Cd4ZnS5 in I-4m2 | HSE | calculated band-gap energy 2.2 eV